Computed values

We ran r2SCAN meta-GGA on Bi on Ta's site in TiTaN2 (I41/amd) (an ordered alloy) and found that its Bader charge on Bi is 1.69 e, its Bi site moment, m(Bi) is 0 μ_B, its relaxation volume is 13.0 Å^3 and its closest Bi-N contact is 2.30 Å. When a Cl atom (bonded to Mo) of intact adsorbed MoO2Cl2 on Si₀.₅Ge₀.₅(100)-p(2×2) (clean, asymmetric-dimer model) (areal coverage of 0.82 per square nanometer) is calculated with r2SCAN ΔSCF on r2SCAN+rVV10 geometries (remark: its lab check passed, but had no case like this; one random arrangement of the alloy; at best metastable, as a reacted form is lower; less sure, as electrons probably drifted into a level that the hole pulls down), the Cl 2p3/2 core ionization energy (relative to the vacuum level of the surface with no adsorbate, calibrated using one experimental peak) is 203.39 eV. When an m-HfO₂ (1̄11) slab in vacuum (P21/c, 6 cation layers) (2 H₂O adsorbed per face, 2 La for Hf and 1 O vacancy per 44 Å² cell, dopants in the outermost cation layer) is calculated with one-shot HSE06 on r2SCAN+rVV10 orbitals and geometries (remark: not checked against measurements; includes a lasting rearrangement of the host), the ΔE_sol(La) (hex. La₂O₃ in, monoclinic HfO₂ out) is -0.189 eV per La. When a vacancy of Y in cubic Y2O3 (Ia-3) (on the Y site with 6 O neighbours at a mean 2.28 Å, net spin 3 μB at charge +2 and 2 μB at charge +1) is calculated with HISS + one-dimensional multiphonon theory with HSE06 coupling (remark: the spin is unsure; the host also self-traps holes; such values missed their lab check badly, and real capture can be far faster), the σp(T = 300 K) for direct multiphonon capture of a hole at a defect of charge +1 is 1.4e-18 cm². We ran r2SCAN meta-GGA on an O atom (bonded to 1 In and 2 Ga; 2.74 Å from the defect) at an O vacancy holding one H (charge -1; as H on metal; the missing O was bonded to 1 In and 3 Zn; nearest metals Zn at 2.0 Å, Zn at 2.2 Å, In at 2.2 Å, Zn at 2.4 Å and Zn at 3.2 Å) in amorphous oxide with a metal composition of In:Ga:Zn = 2:1:3 (remark: such values missed their lab check; a learned potential made the glass; it may ionize in a larger cell; metals trap two of the electrons, and in HSE06 such forms are almost never as stable as charge +1) and found that its ¹⁷O C_Q is 4.84 MHz and its asymmetry parameter η of the electric field gradient tensor is 0.20. When a neutral S atom on Si's site in Cl-covered Si(110) (1.25 nm² cell) is calculated with RPBE//r2SCAN+rVV10 (remark: r2SCAN+rVV10 missed its lab check; includes a rearrangement of the surface; includes the strain of a crowded layer; other bonds change too; the dopant has lost some of that site's bonds), the surface segregation energy referenced to layer 6, negative if favored is -0.63 eV. When B bound to the C vacancy in V₂AlC (vanadium aluminum carbide) (P6₃/mmc, #194) is calculated with RPBE on rescaled r2SCAN geometries (remark: not checked against measurements), the log10 of the vacancy concentration per host atom required to trap 50% of the B at 100 °C is -46.1, the log10 of the vacancy concentration per host atom required to trap 50% of the B at 400 °C is -25.4 and the log10 of the vacancy concentration per host atom required to trap 50% of the B at 800 °C is -15.8. We ran HSE06 hybrid DFT on a Ga vacancy neighboring a Zr-on-Ga substitution (V_Ga–Zr_Ga) in monoclinic gallium(III) oxide (most favourable atomic arrangement for each defect charge) (remark: its two charges lie on unlike sites or axes; not checked against measurements) and found that its (0/2−) level relative to the valence band maximum is 1.84 eV, its dε(0/-2)/dP, referenced to the VBM is 15 meV/GPa and its pressure coefficient of the depth of the (0/-2) charge transition level below the conduction band edge is 31 meV/GPa.